| compound | symmetry | case | functional | remark | result |
|---|---|---|---|---|---|
| TaAsO5(100) slab | P4/n, #85 | t_film = 13.3 Å | OFR2 | - | electron affinity 4.8 eV |
| intermetallic RhPdZnAl | P4mm, #99 | - | DFT-r2SCAN | - | enthalpy of formation -0.8 eV per atom |
| Na4HgP2 | R-3m | - | DFT-PBEsol | - | calculated minimum vertical band gap 1.077 eV |
| In5GaP4As2 | P-4m2, #115 | Sb(P) (next to 4 In), on 1 of 8 sublattice sites | DFT-PBEsol | - | energy of substitution 0.6 eV |
| PtSbTe(001) slab | P213, #198 | t_film = 9.8 Å | DFT-r2SCAN | - | N(E) within ~0.2 eV of E_F 0.382 states/eV per atom |
| hexagonal KLiSO4 | - | V(Li)[0], periodic cell with 42 atoms | DFT-PBEsol | - | calculated widest DOS gap near the Fermi level E_F 5.507 eV; calculated energy separation between the highest filled and lowest empty states 0.000 eV |
| intermetallic V7Ir | I4/mmm, #139 | Va(Ir)[0], periodic cell with 32 atoms | r²SCAN+rVV10+SOC | - | N(E) within ~0.4 eV of E_F 1.104 states/eV per atom |
| intermetallic RuRh2Pt | P4mm, #99 | - | DFT-r2SCAN | - | V/N 14 Å³ per atom |
| Hf2TiSe2Te4 | - | Br substituting for Te (next to 3 Hf) in a sheet, 1 in 12 | DFT-PBEsol | - | energy of substitution -1.1 eV |
| Y3AsS2(11-20) slab | P-3m1, #164 | t_film = 9.8 Å | r²SCAN+SOC | doubtful: it includes the strain energy of another functional's geometry | surface energy σ 1.2 J/m2 |
| intermetallic Hf3MoRu2(110) slab | P4/mmm, #123 | t_film = 9.1 Å | DFT-HSE06 | - | N(E) within ~0.2 eV of E_F 0.698 states/eV per atom |
| intermetallic LaNiGa3 | I4mm, #107 | - | TM | - | N(E) within ~0.4 eV of E_F 0.501 states/eV per atom |
| Cu2Al2TeSeS2 | P1, #1 | - | DFT-r2SCAN | - | ΔH_mix relative to CuAlSeS (P-4) and CuAlTeS (P-4) 5.907 meV/atom |
| CdZn4Se2Te3 | Cm, #8 | Sb(Te) (next to 3 Cd and 1 Zn), on 1 of 9 sublattice sites | DFT-HSE06 | - | calculated widest DOS gap near the Fermi level E_F 0.519 eV; calculated energy separation between the highest filled and lowest empty states 0.000 eV |
| SrIn5 | Cmmm | (100) surface, 4.7 Å film | HISS | - | calculated energy band gap 0.0 eV |
| titanium tantalum germanide (Ti2TaGe2) | P4/mbm, #127 | (100) surface plane, t_film = 6.8 Å | DFT-r2SCAN | - | N(E) within ~0.2 eV of E_F 0.847 states/eV per atom |
| Zr4C2NO | R-3m, #166 | V(N)[0], periodic cell with 32 atoms | OFR2 | - | N(E) within ~0.4 eV of E_F 0.293 states/eV per atom |
| lanthanum iridium oxide (LaIrO5) | C2/c, #15 | - | SevenNet-l3i5 (machine-learned potential) | - | G_VRH 37.20 GPa; VRH Young's modulus 100.5 GPa; polycrystalline Poisson's ratio ν (Hill average) 0.351 |
| AlSiTe | R-3m, #166 | two-dimensional crystal, number of layers: 1 | r²SCAN+rVV10 | - | enthalpy of formation -0.3 eV per atom |
| intermetallic Hf2PdCu2(101) slab | P4/mbm, #127 | t_film = 12.3 Å | HISS | doubtful: it includes the strain energy of another functional's geometry | surface energy σ 1.9 J/m2 |
| Ge4MgSb15Te28 | P3m1, #156 | - | DFT-r2SCAN | - | calculated widest DOS gap near the Fermi level E_F 0.421 eV; calculated energy separation between the highest filled and lowest empty states 0.000 eV |
| cesium potassium cadmium fluoride (Cs2KCdF6) | C2/m, #12 | V(Cs)[0], periodic cell with 30 atoms | DFT-PBEsol | - | N(E) within ~0.4 eV of E_F 0.631 states/eV per atom |
| yttrium aluminum chloride (Y4AlCl5) | P-1, #2 | V(Cl)[0] (site 3 of 3), 30-atom supercell, elemental reference states | PET-MAD-S 1.6 (machine-learned potential) | - | formation energy 4.7 eV |
| KCuO2 | Cmcm | (100) surface, 11.2 Å film | DFT-HSE06 | - | calculated energy band gap 2.3 eV |